Calculated properties

## tetragonal barium tritelluride (BaTe3) (#113)
a fit to the RPA's screening (on r2SCAN's bands) results
inverse range of the screening: 1.17 Å⁻¹

## tetragonal In2SeS2 (#109)
a fit to the RPA's screening (on r2SCAN's bands) results
inverse range of the screening: 1.16 Å⁻¹

## kyanite-type Al2GeO5 (P-1)
a fit to the RPA's screening (on r2SCAN's bands) results
inverse range of the screening: 1.46 Å⁻¹

## GaAlP2 (P-4m2)
a fit to the RPA's screening (on r2SCAN's bands) results
inverse range of the screening: 1.23 Å⁻¹

## orthorhombic lanthanum borate
a fit to the RPA's screening (on r2SCAN's bands) results
inverse range of the screening: 1.43 Å⁻¹

## CdZnTe2 (I-42d)
a fit to the RPA's screening (on r2SCAN's bands) results
inverse range of the screening: 1.15 Å⁻¹

## monoclinic aluminium niobate
a fit to the RPA's screening (on r2SCAN's bands) results
inverse range of the screening: 1.40 Å⁻¹

## Ca2Al2O5 (Ima2)
a fit to the RPA's screening (on r2SCAN's bands) results
inverse range of the screening: 1.44 Å⁻¹

## rhombohedral Sr3Sc4O9 (#146)
a fit to the RPA's screening (on r2SCAN's bands) results
inverse range of the screening: 1.41 Å⁻¹

## trigonal barium tetragermanate (BaGe4O9) (#150)
a fit to the RPA's screening (on r2SCAN's bands) results
inverse range of the screening: 1.37 Å⁻¹

## orthorhombic TiGeO4 (#65)
a fit to the RPA's screening (on r2SCAN's bands) results
inverse range of the screening: 1.47 Å⁻¹

## Li3Ca2SbO6 (C2/m)
a fit to the RPA's screening (on r2SCAN's bands) results
inverse range of the screening: 1.40 Å⁻¹